At the r2SCAN+D3(BJ)+SOC level, a Zr-on-La substitution (site 1 of 2) in Ca3La3Sn4 [Amm2, No. 38] (1 in every 9 substituted) shows a mean density of states in a window of roughly ±0.4 eV centred on E_F of 0.550 states/eV per atom.
At the r²SCAN level, Ca2PdAl3 [P63/mmc, No. 194] shows a cell volume per atom of 20.1 Å³ per atom.
According to HSE06, a neutral Mo-site vacancy (site 2 of 3) in WMo3N2 [P-4m2, No. 115] (24 atoms per supercell) has a mean density of states in a window of roughly ±0.4 eV centred on E_F of 0.398 states/eV per atom.
At the LDA level, neutral antisite Sn on the Se sublattice (site 1 of 8) in Sn2Pt3S2Se8 [P3m1, No. 156] (45-atom supercell, elemental reference states) (remark: doubtful: it includes the strain energy of another functional's geometry) shows an energy of formation of 0.74 eV.
According to MS1, a C-on-O substitution in anti-ThCr2Si2-type La2BiO2 (1 in every 10 substituted) has a mean density of states in a window of roughly ±0.4 eV centred on E_F of 0.296 states/eV per atom.
According to r2SCAN+rVV10, a P-on-Se substitution (site 3 of 4) in Mn3Se4Te2 [P3m1, No. 156] (1 in every 16 substituted) has a cell parameter a of 3.672 Å, a unit-cell parameter c of 17.23 Å, an average nearest-neighbor distance at the 3-coordinate dopant site of 2.401 Å and a change in average atomic volume of -1.058 %.
At the r²SCAN level, Mg4FePt5Pd4 [C2/m] (close pair) shows a mean density of states in a window of roughly ±0.4 eV centred on E_F of 0.495 states/eV per atom, an electron spin polarization in an energy window around E_F of -21.44 %, a net spin magnetization integrated over the cell of 7.864 Bohr magnetons, a largest on-site spin moment of 3.411 Bohr magnetons and a pair interaction energy (negative = attractive) of 0.202 eV.
According to TM, Ca3MgMo4O16 [C2, No. 5] (remark: doubtful) has an electron effective mass of 4.70 m_e.
At the LDA (VWN) level, V4Mn3Mo [Im-3m] (remark: doubtful: it includes the strain energy of another functional's geometry) shows an alloy formation enthalpy from the Pm-3m parent compounds VMo and VMn of 216.8 meV atom⁻¹.
At the MS1 level, the (010) surface plane of MgBeCd2Te4 [Cm, No. 8] (film 6.6 angstroms in thickness) (remark: doubtful: it includes the strain energy of another functional's geometry) shows a surface energy γ of 0.27 J/m^2.
At the vdW-DF3-opt1 level, a Cs-on-Rb substitution in Rb2NaHgF6 [I4/m, No. 87] (1 in every 6 substituted) (remark: doubtful: it includes the strain energy of another functional's geometry) shows an energy of substitution of -0.13 eV.
At the MACE-MPA-0+D3(BJ) (machine-learned potential) level, In2SeS [Pmn21, No. 31] shows a G_Hill of 17.59 GPa, a modulus of elasticity (Hill average) of 43.85 GPa and a VRH Poisson's ratio of 0.246.
At the r2SCAN+rVV10 level, a neutral Cl-site vacancy in cubic TlMnCl3 (30 atoms per supercell) (remark: doubtful) shows a calculated maximum gap around the Fermi energy of 2.545 eV and a calculated occupied-unoccupied gap of 0.000 eV.
At the SOGGA level, the (010) surface plane of ScNbCo2Sb2 [Pmn21, No. 31] (film 8.4 angstroms in thickness) shows an ionization potential of 4.33 eV.
At the AM05 level, a Si-on-B substitution in GaBNP [Pmc21, No. 26] (1 in every 8 substituted) (remark: doubtful: it includes the strain energy of another functional's geometry) shows an energy of substitution of 0.40 eV.
At the PBEsol level, the (001) surface plane of Hf3N4 [C2/m, No. 12] (film 5.4 angstroms in thickness) shows a surface energy γ of 1.51 J/m^2.
According to r²SCAN, V3MoGe8 [Immm, No. 71] has a density of 7.853 g/cm³, a mean NN distance of 2.642 Å, a cell parameter a of 4.634 Å, a lattice parameter b of 8.178 Å, a unit-cell parameter c of 9.261 Å and a mean Mo–neighbor distance (10 nearest neighbors) of 2.702 Å.
According to HISS, the (100) surface plane of Sn4PSe3 [I4/mmm, No. 139] (film 5.8 angstroms in thickness) has a calculated E_gap of 0.00 eV.
According to WC, Ca2Sc2AlZn7 [Pm, No. 6] (distant pair) (remark: doubtful: the average over energy may be far from the value at the Fermi level itself, and can even change the other way) has a mean density of states in a window of roughly ±0.4 eV centred on E_F of 0.592 states/eV per atom.
At the SevenNet-l3i5 (machine-learned potential) level, a neutral N-site vacancy in Ti2SnN [P63/mmc, No. 194] (32-atom supercell, elemental reference states) shows an energy of formation of 4.01 eV.
At the r²SCAN level, the (100) surface plane of FeCoNi3 [I4mm, No. 107] (film 3.7 angstroms in thickness) shows a workfunction of 4.14 eV.
According to r²SCAN, the (100) surface plane of BaPd2InAl [P4/nmm, No. 129] (film 6.8 angstroms in thickness) has a workfunction of 3.41 eV.
According to HSE12s, the (110) surface of Sc5Co4Sn [P4/mmm] (8.7 Å film) (remark: doubtful) has a largest on-site spin moment of 1.779 Bohr magnetons.
At the r²SCAN level, IrRh2In3 [Cmmm, No. 65] shows a cell parameter a of 4.422 Å, a lattice parameter b of 13.25 Å, a unit-cell parameter c of 6.780 Å, a density of 12.42 g/cm³, a mean NN distance of 2.777 Å and a shortest interatomic contact of 2.768 Å.